Simulation summary

compound  space group  case  method  result
rock-salt SnS  Fm-3m, cubic  Au(Sn) defect, 1 of 16 replaced  DFT (PBEsol)  unit-cell edge length a 5.697 angstrom; average bond length at the dopant site (6 nearest neighbors) 2.782 angstrom; change in cell volume per atom -2.353 %
ordered Mg3Sb0.5PAs0.5  C2/m, monoclinic  -  DFT (PBEsol)  formation energy per atom -0.40 eV atom⁻¹